crystal	space group	case	theory	remark	result	expt.
Y-Fe-Zn compound Y4FeZn3	#123	Zn_Y^{×} (8-fold site), supercell size: 32 atoms	DFT-LDA	doubtful	net spin moment of the cell 5.309 μB	-
Mn-Fe-Ni compound MnFe3Ni2	#99	-	HSE12s	-	net moment 2.63 μB per atom	-
Ca-Cu-Al compound CaCu2Al2	#139	V_Al^{×} (4-fold site), supercell size: 30 atoms	DFT (PBEsol)	-	density of states within about 0.4 eV of the Fermi level 0.491 states/eV per atom	-
CaZnIn4	Cmcm	-	HSE06 hybrid DFT	doubtful	density of states within about 0.4 eV of the Fermi level 0.321 states/eV per atom	-
ZrS (zirconium monosulfide)	#109	-	DFT-LDA	-	calculated band gap 0.00 eV	ZrS (NaCl type, Fm-3m): band gap 0 eV (a metal, no gap)
pyrite platinum pernitride	-	-	HSE06 hybrid DFT	-	calculated widest gap near the Fermi level 2.669 eV; calculated gap between filled and empty levels 2.669 eV	-
MgPdAu6	I4/mmm	(100) surface, 6.0 Å film	EAM (force field)	-	surface energy 0.97 J/m²	-
magnesium zinc tungsten nitride (MgZn2WN4)	#121	Ga_Mg, 1 in every 5 substituted	EV93	-	calculated widest gap near the Fermi level 2.562 eV; calculated gap between filled and empty levels 0.000 eV	-